Computed values

Formula, Case, Method, Remark, Result
Mn in place of Ti paired with a vacancy of O at the head-to-tail 90° domain wall on (101) in tetragonal PbTiO3, "q = 0, defect at fractional (0.5, 0.5, 0.5) and (0.5, 0.5, 0) of the paraelectric parent cell, one defect per 89 Å² of domain wall", r2SCAN+rVV10, not checked against measurements; a lower bound, highest overall climb for the wall to pass the defect (easier direction) 0.359 eV; highest overall climb for the wall to pass the defect (harder direction) 0.389 eV; barrier for the same area of wall without the defect 0.043 eV
Sc_Al–V_N pair at the 180° domain wall lying in the (21-30) plane of wurtzite AlN, "stepped IDB* (a kink each 2½ cells), propagating through movement of those kinks, net defect charge +1, defect coordinates (0.333, 0.667, 0) and (-0.333, 0.333, 0) referred to the cell of the nonpolar parent phase, one defect in each 123 Å² of wall", r2SCAN+rVV10, "not checked against measurements; uncorrected for its images' field, which can attract the wall", highest overall climb for the wall to pass the defect (easier direction) 1.878 eV; highest overall climb for the wall to pass the defect (harder direction) 1.935 eV